An O atom (bonded to 2 Ga and 1 Zn; to 2 In, 1 Ga and 1 Zn without the defect; 1.83 Å from the defect) at an O vacancy holding one H (charge -1; as H on metal; the missing O was bonded to 1 In, 1 Ga and 2 Zn; nearest metals Zn at 1.6 Å, Zn at 1.9 Å, Ga at 2.2 Å, In at 2.6 Å and Ga at 3.0 Å) in a-InGaZnO4 obtained at a quenching rate of 3 K ps⁻¹ was studied in LAK on r2SCAN geometries (remark: such values missed their lab check; a learned potential made the glass; metals trap two of the electrons, and in HSE06 such forms are almost never as stable as charge +1; the sign means little, as η is near 1), where its ¹⁷O NMR quadrupolar coupling parameter C_Q equals 2.83 MHz.
Within r2SCAN, an O atom (bonded to 2 In and 2 Zn; to 3 In and 2 Zn without the defect; 3.36 Å from the defect) at an O vacancy (charge +2; the missing O was bonded to 3 In; nearest metals In at 2.1 Å, In at 2.6 Å, In at 3.4 Å, In at 3.5 Å and In at 3.5 Å) in non-crystalline In-Zn oxide of metal composition In:Zn = 2:1 (remark: such values missed their lab check; a learned potential made the glass) is found to have a ¹⁷O NMR quadrupolar coupling parameter C_Q of -2.54 MHz and a quadrupolar asymmetry parameter η_Q of 0.32.